Calculated properties

Task: estimate the MACE-MPA-0 (machine-learned potential) result for CaMnRhP2 [I-4m2, #119] (-1% uniaxial strain along [100]).
Answer: lowest optical phonon at the zone centre (negative if imaginary) 143.7 cm⁻¹

Task: estimate the r2SCAN+D3(BJ) result for B2ClBr5 [Pm] (at 8 GPa).
Answer: lowest optical phonon at the zone centre (negative if imaginary) 67.19 cm⁻¹

Q: What does PBEsol give for BaB2HfO6 [R-3c]?
A: The lowest optical phonon at the zone centre (negative if imaginary) is 46.82 cm⁻¹, the mean electronic relative permittivity is 3.448, the long-wavelength refractive index (mean over directions) is 1.857 and the birefringence (extraordinary less ordinary index) is -0.145.

Q: What does HSE06 give for Hf4GaPb [I422, #97] (on the lattice of Hf4AlPb)?
A: The lowest optical phonon at the zone centre (negative if imaginary) is 50.87 cm⁻¹.

Task: estimate the HSE12s result for Ni2AuGa [P4/mmm, #123] (+2.4% biaxial strain in the (001) plane).
Answer: lowest optical phonon at the zone centre (negative if imaginary) 90.34 cm⁻¹

Q: What does CHGNet 0.3.0 (machine-learned potential) give for tetragonal yttrium dicarbide [I4/mmm, #139] (-1% uniaxial strain along [110])?
A: The lowest optical phonon at the zone centre (negative if imaginary) is 144.2 cm⁻¹.

Q: What does MACE-MPA-0 (machine-learned potential) give for Rh3CuAl4 [P4/mmm, #123]?
A: The lowest optical phonon at the zone centre (negative if imaginary) is 83.76 cm⁻¹.

Q: What does HSE06 give for NaBiSTe [R3m, #160]?
A: The lowest optical phonon at the zone centre (negative if imaginary) is 63.58 cm⁻¹.

Task: estimate the r2SCAN result for L12 PdCu3 [Pm-3m, #221] (at 4.5 GPa).
Answer: lowest optical phonon at the zone centre (negative if imaginary) 155.3 cm⁻¹

Task: estimate the r2SCAN result for GaTaO4 (gallium tantalate) [F-43m, #216] (on the lattice of GaVO4).
Answer: lowest optical phonon at the zone centre (negative if imaginary) -217.5 cm⁻¹, mean electronic relative permittivity 2.243, long-wavelength refractive index (mean over directions) 1.498 and birefringence (extraordinary less ordinary index) 0.000

Q: What does HSE06+D3 give for SiH3Cl (chlorosilane) [Cmc2_1, #36] (at 4 GPa)?
A: The lowest optical phonon at the zone centre (negative if imaginary) is 72.82 cm⁻¹.

Q: What does LDA give for CoAg3C6N6 [P-31m] (remark: doubtful: it relaxed to a cell whose proportions differ from the given one's by over 8%)?
A: The lowest optical phonon at the zone centre (negative if imaginary) is 54.72 cm⁻¹, the mean electronic relative permittivity is 3.991, the long-wavelength refractive index (mean over directions) is 1.998 and the birefringence (extraordinary less ordinary index) is 0.164.